Calculated properties

| Compound | System | Functional | Remark | Intrinsic-atomic-orbital (IAO) charge of Si (ground state) [e] |
|---|---|---|---|---|
| SiO2 on Si(001) under 1.5% biaxial compression | Si atom (bonded to 1 H at 1.60 Å and 3 Si at 2.32 to 2.33 Å; bonded to the added H; 8.7 Å into the Si from the interface) at interstitial H (charge +1; 8.1 Å into the Si from the interface) in a stack | HSE06 | one small model of the interface | 0.22 |